According to DFT (PBEsol), randomly placed Si atoms on Co sites in Co2Si [Pnma] (6.2 per 100 lattice sites, or 9% of the Co sites, begun with parallel moments) has a shortest distance from Si to the nearest Si of 2.34 Å, a shortest distance from Si to the nearest Co of 2.17 Å and a shortest distance from Co to the nearest Co of 2.39 Å.